Calculated properties

AuZn2 (I4/mmm, #139); r2SCAN; interband imaginary permittivity ε″ at 0.5 eV 30; interband imaginary permittivity ε″ at 0.75 eV 39; interband imaginary permittivity ε″ at 1 eV 39; interband imaginary permittivity ε″ at 1.25 eV 43; interband imaginary permittivity ε″ at 1.5 eV 19; interband imaginary permittivity ε″ at 2 eV 8.4
InBi2 (I4/mmm, #139); r²SCAN+rVV10; L* value 87; a* 0.00; CIELAB yellow-blue coordinate b* -4; chroma (C*ab) 4
Ba3Ca3Mo2N8 (P212121); r2SCAN; K/G 2.12; longitudinal sound velocity 4.81 km s⁻¹; transverse sound velocity 2.59 km s⁻¹; Debye velocity 2.89 km s⁻¹; Debye temperature 327 K; κL,min 0.80 W m-1 K-1
CsTl2LaBr6 (R3, #146); r²SCAN + SOC; valence-band spin splitting Δv 9 meV; spin-splitting parameter α of the valence band 0.14 eV Å; spin splitting ΔCB 74 meV
Cr3NiPt12 (P4/mmm); r2SCAN; NN Ni–Pt separation 2.73 Å; shortest Pt–Pt bond length 2.73 Å; NN Cr–Pt separation 2.74 Å
YTaGa (P4/nmm, #129); r2SCAN; mean Bader effective charge QB of Y 1.59 e; mean Bader effective charge QB of Ta 0.11 e; mean Bader effective charge QB of Ga -1.70 e
MnGeTeO6 (P-31c, #163); HSE06; theoretical electronic band gap 3.35 eV
Eu2GeS4 (P21); r²SCAN shifted to the HSE06 gap; long-wavelength refractive index 2.37; optical dielectric constant 5.60; RI at 589 nm 2.81; static electronic birefringence 0.136; Δn(589 nm) 0.341; direct absorption onset at α = 1 μm⁻¹ 2.06 eV
SrYbCd2Bi4 (I4mm, #107); r²SCAN+rVV10; interband imaginary permittivity ε″ at 3 eV 20; interband imaginary permittivity ε″ at 5 eV 5.9
BiGaO3 (P21/c, #14); r2SCAN; bulk modulus K 54 GPa
Cs2MgNp2S6 (C2/m); r²SCAN+rVV10; max. atomic-sphere spin moment ms 2.93 Bohr magnetons
FrAuTl2 (Cmcm); r2SCAN; Vzz(Fr) -18.8 ×10²¹ V/m²; EFG asymmetry (Fr) 0.61; Vzz(Tl) 9.92 ×10²¹ V/m²; EFG asymmetry (Tl) 0.46
C38H30S2 (P-1, #2); r²SCAN+rVV10; bulk modulus K 12 GPa
CaLaRu2Sn2 (P4mm, #99); r2SCAN; DOS at the Fermi level (SOC included) 0.59 per eV per atom
K2VF6 (C2/m, #12); r²SCAN+U; ⟨V_Bader⟩(K) 18.2 Å^3; ⟨V_Bader⟩(V) 6.4 Å^3; ⟨V_Bader⟩(F) 14.1 Å^3
Y3Ni4In4 (Immm, #71); r2SCAN; density of states at the Fermi level 0.67 per eV per atom